| Compound | Symmetry | Case | Functional | Result |
|---|---|---|---|---|
| BeMg3Se4 | No. 121 | on the lattice of BeMg3S4 | B3LYP+SOC | calculated energy band gap 4.2 eV |
| Ba6MgZnS8 | No. 155 | - | MACE-MPA-0 (machine-learned potential) | elastic stiffness constant C44 19.43 GPa; Hill-averaged Poisson ratio 0.271; polycrystalline longitudinal elastic wave velocity v_l 4.022 km/s; v_t (polycrystal) 2.256 km/s; Debye characteristic temperature from elastic data 239.6 K |